Simulation summary

compound	space group	case	theory	remark	isotropic component of the aluminum-27 hyperfine interaction [MHz]	²⁷Al dipolar hyperfine coupling b (A_∥ = a_iso + 2b) [MHz]
2H-aluminum nitride	-	Ta dopant on an Al site, charge 0, spin 1, about C3v symmetry, nucleus: Al with 4 N at 1.86 to 1.90 Å, 3.19 Å from the atom with the most spin, mean of 6 alike	HSE06	the isotropic part lacks core polarization	9.30	0.75
alpha-Al2O3	R-3c	F on O's site next to Zr on Al's site, charge -1, spin 1/2, about C1 symmetry, nucleus: Al with 5 O at 1.89 to 2.05 Å, 3.06 Å from the atom with the most spin	HSE06	the isotropic part lacks core polarization	-37.2	2.72